imiterite (Ag2HgS2) [P21/c], (010) face, 15.7 Å film
functional: PBEsol+D3(BJ)
remark: doubtful: it includes the strain energy of another functional's geometry
surface energy σ: 0.92 J m⁻²

TlCuS [P4/nmm]
functional: r2SCAN+rVV10
remark: doubtful: the gap is so narrow that the bands may be inverted
m_e*: 0.32 m_e

SrMoW5S8 [P1]
functional: DFT-PBEsol
cell volume per atom: 18.4 Å3/atom

V3W2Mo3 (010) surface [Immm], 6.5 Å film
functional: DFT-PBEsol
surface energy σ: 3.31 J m⁻²

Hf3TiS2Se6 [C2], ultrathin sheet, 1 layer
functional: r2SCAN+D3(BJ)
cleavage energy: 0.36 J m⁻²

Ca2HfPt7P3 [I-4m2], neutral interstitial Ca (Ca_i), 26-atom cell, from the pure elements
functional: DFT-HSE06
remark: doubtful: it includes the strain energy of another functional's geometry
energy of formation: 1.04 eV

MgCd2Te3 [Cc]
functional: PET-MAD-S 1.6 (machine-learned potential)
cell volume per atom: 34.6 Å3/atom

tetragonal YOCl [P4/nmm], (100) surface, 7.7 Å film
functional: HSE06@PBE
EA: 1.67 eV

Y3IrO [Cmcm]
functional: GAM
remark: doubtful: it includes the strain energy of another functional's geometry
enthalpy of formation: -1.15 eV atom⁻¹

UCoAs2 (100) surface [P4/nmm], 3.9 Å film
functional: DFT-PBEsol
surface energy σ: 1.34 J m⁻²

zinc-blende magnesium selenide, W-on-Mg substitution (WMg), 1 in 27
functional: optB88-vdW
cell spin magnetic moment: 4 Bohr magnetons
largest single-site spin moment (m_max): 2.472 Bohr magnetons

In3GaAl2AsSb5 [P1]
functional: MACE-MPA-0 (machine-learned potential)
cell volume per atom: 31.6 Å3/atom

Ta2Rh5Ni [Pbam]
functional: SG4
near-Fermi-level density of states (DOS, window half-width ≈ 0.4 eV): 0.654 states/eV per atom

Au4AgZn2Al [R-3m], neutral vacancy on the Au sublattice (VAu) (8-fold site), 32-atom cell, from the pure elements
functional: r2SCAN+D4
energy of formation: 0.69 eV

HfZrIr6 [P4/mmm], Ti-on-Zr substitution (TiZr), 1 in 4
functional: DFT-r2SCAN
lattice constant a: 5.565 Å
lattice constant c: 3.939 Å
average nearest-neighbor distance at the 12-coordinate dopant site: 2.742 Å
relative change in volume per atom: -0.942 %

Co2NiAl5 (100) surface [I4mm], 9.9 Å film
functional: r2SCAN+rVV10
surface energy σ: 1.77 J m⁻²

TaSn2SSe5 [Cm], ultrathin sheet, 1 layer
functional: rev-vdW-DF2
remark: doubtful: it includes the strain energy of another functional's geometry
enthalpy of formation: -0.39 eV atom⁻¹

Hf3Zr2VN6 [P4mm], neutral vacancy on the Hf sublattice (v_Hf) (site 3 of 3), 48-atom cell, from the pure elements
functional: DFT-r2SCAN
remark: not the ground state; doubtful
energy of formation: 3.70 eV

Hf4Ni4Bi3Sb [Fmm2]
functional: HSE06+D3(BJ)
remark: doubtful: it includes the strain energy of another functional's geometry
mixing energy relative to HfNiBi and HfNiSb in the Pmma structure: -0.952 meV per atom

GeSSe [Pmm2], sheet, 2 layers
functional: HISS
remark: doubtful
ionization energy: 5.08 eV

Ac4Cu2Ag2O4SeS3 [Fmm2]
functional: DFT-HSE06
enthalpy of formation: -2.16 eV atom⁻¹

TiZrCN [R3m], neutral Ti vacancy, 28-atom cell, from the pure elements
functional: SG4
remark: doubtful: it includes the strain energy of another functional's geometry
energy of formation: 6.37 eV

cubic Rb3Bi (110) surface [Fm-3m], 6.3 Å film
functional: AM05
EA: 0.85 eV

In6AlAs2Sb5 [Cm]
functional: DFT-HSE06
computed E_LUMO − E_HOMO: 0.033 eV

L12 TiCo3 [Pm-3m]
functional: PBEsol+DMFT
largest long-lived d-shell local moment in the paramagnetic state: 0.378 Bohr magnetons
largest instantaneous d-shell magnetic moment: 1.616 Bohr magnetons
QP mass enhancement: 1.678

KAuS3 [C2/c], neutral S vacancy (4-fold site), 30-atom cell, from the pure elements
functional: PET-OMAD-S (machine-learned potential)
energy of formation: 0.43 eV

Mn3FeIr12 [Im-3m]
functional: DFT (LDA)
net spin moment: 0.43 Bohr magnetons per atom

Hf3ZrSe6 [R-3]
functional: SG4
near-Fermi-level density of states (DOS, window half-width ≈ 0.4 eV): 0.473 states/eV per atom

NbCuTe2 (010) surface [P21/m], 3.8 Å film
functional: DFT-r2SCAN
remark: doubtful: the gap is so narrow that the bands may be crossed or inverted
computed E_gap: 0.03 eV

Cr4SnS8 (001) surface [F-43m], 15.0 Å film
functional: DFT (LDA)
remark: doubtful: it includes the strain energy of another functional's geometry
surface energy σ: 0.50 J m⁻²

Nb3CrAl2C2 (11-20) surface [P3m1], 6.1 Å film
functional: DFT-r2SCAN
net spin moment: 0.28 Bohr magnetons per atom

VPdAu [I4mm]
functional: DFT-PBEsol
cell volume per atom: 14.7 Å3/atom